## CaIrGa₃ in I4mm
r2SCAN results
electric field gradient Vzz at Ca: 2.48 ×10²¹ V/m²
EFG asymmetry (Ca): 0.00
Ca quadrupolar coupling constant CQ (absolute value): 2.44 MHz
highest-frequency Ca NQR line: 0.523 MHz

## C₆H₆ClNO₂ in P2₁/m
r²SCAN+rVV10 results
ΔHf: -0.4 eV per atom

## MoB₂ in P6₃/mmc
r2SCAN results
Fermi-level DOS projected onto Mo 4d orbitals (per eV per Mo atom): 0.60
Fermi-level DOS projected onto B 2p orbitals (per eV per B atom): 0.052

## BaSr₂Fe₂O₆ in I4/mmm
r²SCAN+U results
ΔHf: -2.5 eV per atom

## Se₂S in P1
r²SCAN+rVV10 results
K/G: 2.41
longitudinal sound velocity: 2.22 km s⁻¹
S-wave velocity VS: 1.15 km s⁻¹
Debye sound velocity vD: 1.29 km s⁻¹
Debye temperature θD: 124 K
minimum lattice thermal conductivity: 0.26 W/(m·K)

## Zr₃Co₂CuAl₃ in P6̄2m
r2SCAN results
closest Cu–Al contact distance: 2.47 Å
closest Co–Al contact distance: 2.66 Å
closest Zr–Co contact distance: 2.72 Å

## Pd₂ZnAl in Fm3̄m
r2SCAN results
bulk elastic modulus: 167 GPa

## Li₂Sr₄Al₂Ta₂ON₈ in P2₁/c
r2SCAN results
Al 3p PDOS per atom integrated over occupied states: 0.9
occupied Al 3p band centre relative to the VBM: -3.15 eV
Ta 5d PDOS per atom integrated over occupied states: 3.0
occupied Ta 5d band centre relative to the VBM: -2.90 eV
O 2p PDOS per atom integrated over occupied states: 5.4
occupied O 2p band centre relative to the VBM: -1.96 eV

## Eu₂(CN₂)Cl₂ in C2/m
r2SCAN results
Cl quadrupolar coupling constant CQ (absolute value): 2.02 MHz
highest-frequency Cl NQR line: 1.01 MHz

## PaNpO4 in R-3m
r²SCAN+U results
ΔE_hull: 0.0 meV atom⁻¹
mass per unit volume: 10.65 g cm⁻³

## La₂Co₂Al₂C in C2/m
r2SCAN results
remark: metallic, and in good metals electrons carry most of the heat
K/G: 1.91
longitudinal sound velocity: 4.47 km s⁻¹
S-wave velocity VS: 2.48 km s⁻¹
Debye sound velocity vD: 2.76 km s⁻¹
Debye temperature θD: 308 K
minimum lattice thermal conductivity: 0.74 W/(m·K)

## HfZr2N3 in Immm
r2SCAN results
ΔHf: -1.9 eV per atom

## Sr4Sn4O11 in P1
r2SCAN results
single-crystal elastic constant C45: 9.7 GPa
single-crystal elastic constant C46: -1.9 GPa
single-crystal elastic constant C56: 2.4 GPa

## C₆H₁₈N₄O₄ in P2₁/c
r²SCAN+rVV10 results
single-crystal elastic constant C44: 3.7 GPa
single-crystal elastic constant C55: 7.6 GPa
single-crystal elastic constant C66: 3.7 GPa
single-crystal elastic constant C15: -5.9 GPa
single-crystal elastic constant C25: -1.3 GPa
single-crystal elastic constant C35: -2.7 GPa

## NaAgMnTe3 in P21/m
r²SCAN+rVV10 results
Fermi-level DOS projected onto Ag 4d orbitals (per eV per Ag atom): 0.080
Fermi-level DOS projected onto Mn 3d orbitals (per eV per Mn atom): 0.21
Fermi-level DOS projected onto Te 5s orbitals (per eV per Te atom): 0.009
Fermi-level DOS projected onto Te 5p orbitals (per eV per Te atom): 0.51

## Fr₂Al₂Sb₂O₇ in P3̄m1
r2SCAN results
conduction-band density-of-states effective mass: 1.3 m₀
effective DOS Nc (T = 300 K): 3.9e+19 per cm³
ΔE to next CB: 1.13 eV
hole effective mass: 10 m₀
mdh*: 21 m₀
effective density of states in the valence band at 300 K: 2.4e+21 per cm³

## V2Ga in Cmcm
r2SCAN results
single-crystal elastic constant C44: 120 GPa
single-crystal elastic constant C55: 146 GPa
single-crystal elastic constant C66: 82.1 GPa

## Mn₃Pd₄Cu in Fmmm
r2SCAN results
Fermi-level DOS projected onto Mn 3d orbitals (per eV per Mn atom): 0.15
Fermi-level DOS projected onto Pd 4d orbitals (per eV per Pd atom): 0.076
Fermi-level DOS projected onto Cu 3d orbitals (per eV per Cu atom): 0.10

## Sr₂Ir₃PdGe₄ in P4̄m2
r2SCAN results
ΔHf: -0.7 eV per atom

## CaSn₂Bi₂ in R3̄m
r²SCAN+rVV10 results
mean Ca Bader volume: 16.1 Å³
mean Sn Bader volume: 28.6 Å³
mean Bi Bader volume: 43.2 Å³

## NaGaSeS in I212121
r²SCAN+rVV10 results
S quadrupolar coupling constant CQ (absolute value): 17.3 MHz
highest-frequency S NQR line: 9.85 MHz

## LaMg₂Pd₉ in P4/mmm
r2SCAN results
Mg quadrupolar coupling constant CQ (absolute value): 0.757 MHz
highest-frequency Mg NQR line: 0.227 MHz

## TeO₂ in P1̄
r2SCAN results
CB effective mass mn* within the layers: 0.78 m₀
conduction-band density-of-states effective mass: 1.9 m₀
effective DOS Nc (T = 300 K): 6.4e+19 per cm³
ΔE to next CB: 0.11 eV
hole effective mass: 3.3 m₀
in-plane hole mass: 2.7 m₀

## La4RuIr in Cmmm
r2SCAN results
La 5d PDOS per atom integrated over occupied states: 2.0
occupied La 5d band center relative to the Fermi level: -1.98 eV
La 4f PDOS per atom integrated over occupied states: 0.2
occupied La 4f band center relative to the Fermi level: -2.04 eV
Ru 4d PDOS per atom integrated over occupied states: 7.5
occupied Ru 4d band center relative to the Fermi level: -2.02 eV